Calculations on cubic TlP (F-43m, No. 216) with r2SCAN meta-GGA yield a ΔH_f of 0.14 eV atom⁻¹.
Calculations on monoclinic CaMg2Ga2N4 (Cm, No. 8) with HSE06 hybrid DFT yield an atomic volume of 12.5 Å³ per atom.
With Eliashberg theory (on r2SCAN's linear response, with PBEsol's spin-orbit correction), we obtain for orthorhombic Sc3HfSi8 (Pmm2, No. 25) an electronic heat capacity coefficient calculated with r2SCAN, after any correction for spin-orbit interaction of 10.99 mJ/(mol K²), a T_c (anisotropic Eliashberg, r2SCAN, any SOC correction included) of 0.1 K, an electron-phonon coupling constant λ of 0.35, an isotropic Eliashberg T_c of 0.1 K, a London magnetic penetration depth of the defect-free crystal (r2SCAN plus any SOC correction) of 50 nm and an intrinsic coherence length ξ_0 (r²SCAN, SOC-corrected where applicable) of 5403 nm.
Calculations on orthorhombic Ca5Ga2Sb6 (Pbam, No. 55) with r2SCAN+rVV10 yield a largest eigenvalue of κ_lat (r2SCAN, phonon BTE, T = 300 K) of 2.52 W/m·K.
With r2SCAN+DMFT at 600 K with a fixed double counting, paramagnetic, with an assumed rate for phonons, we obtain for fcc Ru (remark: with mostly assumed scattering) a DMFT resistivity at 600 K of 6.00 μΩ cm and a DMFT Seebeck coefficient at 600 K of -4.5 uV/K.
Calculations on trigonal InGeO3 (P-31m, No. 162) with Boltzmann equation in the hybrid HSE06 yield a HSE06 BTE fraction of phonon thermal conductivity arising from intermode tunneling at 300 K of 1.00 %, a κ_L,max/κ_L,min at 300 K (HSE06, BTE) of 1.29, a lowest directional lattice thermal conductivity at 300 K from the Boltzmann transport equation with HSE06 of 17.05 W/m·K, an average phonon broadening relative to mode frequency at 300 K from the BTE with the HSE06 hybrid functional of 1.20 % and a Tr(κ_ph)/3 at 300 K at the HSE06 level of 20.4 W/m·K.
With r2SCAN+U, we obtain for a (01-12) slab of rhombohedral NiTiF6 (R-3, No. 148) a surface energy σ of 0.43 J m-2.
With r2SCAN meta-GGA, we obtain for a (311) slab of cubic Fe6Ga2B (Fm-3m, No. 225) a work function φ of 4.52 eV.
With r2SCAN meta-GGA, we obtain for tetragonal Ag5B3 (I4/mcm, No. 140) a crystallographic density D_x of 8.96 g/cm3, a signed distance to the hull of all other phases (positive above) of 656 meV atom⁻¹, a cohesive energy (E_coh) of 3.46 eV atom⁻¹ and a total DOS at the Fermi energy of 0.17 per eV per atom.
Calculations on AgAlTe2 (I-42d) with PBEsol, with HSE06's band energies yield a weighted electron mobility μ(m*_DOS/m_e)^(3/2) of 68 cm²/(V s), a μ(m*_DOS/m_0)^(3/2) for holes of 71 cm²/(V s), a μ_h ⊥ c (tetragonal, trigonal or hexagonal) of 150 cm²/(V s), a c-axis electron mobility (tetragonal, trigonal or hexagonal) of 1300 cm²/(V s) and an ambipolar carrier mobility of 316 cm²/(V s).
With r2SCAN meta-GGA, we obtain for orthorhombic NaGd2Se3 (Immm, No. 71) a maximum atomic magnetic moment μ_max of 7.06 μ_B, a magnetization of 0.00 T, a magnitude of the spin polarization at the Fermi level of 0.00 % and an energy by which FM order is favored over the best competing order of -10 meV per magnetic atom.
With r2SCAN meta-GGA, we obtain for orthorhombic Nd2Zn2Ga3 (Cmcm, No. 63) a bulk modulus B of 78 GPa.